Computed values

CsPO2S in P-1, No. 2 was studied in r²SCAN+rVV10, where its net magnetic moment μ equals 0.0 μ_B/atom. Within r2SCAN, Lu2Pd2In intermetallic in P4/mbm, No. 127 is found to have a net magnetic moment μ of 0.0 μ_B/atom. BeCN2 in Cm, No. 8 was studied in HSE06, where its net magnetic moment μ equals 0.0 μ_B/atom. Lu2WO3F6 in P3c1, No. 158 was studied in r2SCAN, where its net magnetic moment μ equals 0.0 μ_B/atom. strontium magnesium tin oxide (SrMgSn2O6) in R3, No. 146 was studied in HSE06, where its net magnetic moment μ equals 0.0 μ_B/atom. Within r2SCAN, Na2UTe2O10 in C2/m, No. 12 is found to have a net magnetic moment μ of 0.0 μ_B/atom. RbAu (rubidium auride) in Pm-3m, No. 221 was studied in r²SCAN+rVV10, where its net magnetic moment μ equals 0.0 μ_B/atom. HgBrF in P-3m1, No. 164 was studied in r²SCAN+D4, where its net magnetic moment μ equals 0.0 μ_B/atom.